First-principles data

Ge2S2SeSn2Te in Pm, #6, +1.6% [001] uniaxial strain, lateral dimensions fixed
functional: rev-vdW-DF2
harmonic mean of the directional hole effective masses: 0.444 m_e
E_strain: 0.864 meV/atom
σ (uniaxial, tension positive): 0.760 GPa

beta-quartz O2Si, +2.25% [1-100]/[11-20] shear strain
functional: PBE+D3(BJ)
remark: doubtful
harmonic mean of the directional hole effective masses: 3.052 m_e

Hf2O9Sr3Zr in P4/mmm, #123, (001) plane strained biaxially by +3%, remaining dimensions unchanged
functional: DFT-PBEsol
remark: doubtful
harmonic mean of the directional hole effective masses: 1.295 m_e

GaBP2 in P3m1
functional: vdW-DF-C09
harmonic mean of the directional hole effective masses: 0.322 m_e
Hill-averaged shear modulus GH: 77.65 GPa
E_Hill: 187.3 GPa
elastic modulus C11: 208.3 GPa
elastic modulus C12: 49.13 GPa

Sc2O3 in R-3c
functional: DFT-PBEsol
remark: doubtful
harmonic mean of the directional hole effective masses: 1.329 m_e

AlGaInN3 in P3m1, #156, biaxial ε∥ = -1.5%, (0001) plane
functional: DFT-PBE
remark: doubtful
harmonic mean of the directional hole effective masses: 0.386 m_e

GaAl2N3 in P63mc
functional: DFT-PBE
harmonic mean of the directional hole effective masses: 0.807 m_e

ordered Sn0.5Si0.5O2 in C2/m, #12, biaxial ε∥ = -2%, (100) plane
functional: DFT-PBEsol
remark: doubtful
harmonic mean of the directional hole effective masses: 3.201 m_e